formula; space group; system; method; remark; ΔE vs. fluorite phase [meV/atom]
RuSi2; P6/mmm; -; SCAN; doubtful: it includes the strain energy of another functional's geometry; 575.7
ThO2; P42/mnm; -; r2SCAN meta-GGA; -; 229.9
ferroelectric orthorhombic ZrO2; -; -; DFT-LDA; doubtful: it includes the strain energy of another functional's geometry; -22.97
CaF2; Pnma; -; DFT (PBE); doubtful: it includes the strain energy of another functional's geometry; 52.77
HfO2; P42/nmc; -; r2SCAN meta-GGA; doubtful: it includes the strain energy of another functional's geometry; -30.81
fluorite-type LaH2; Fm-3m; started as I4/mmm; TPSS; doubtful: it includes the strain energy of another functional's geometry; 0.57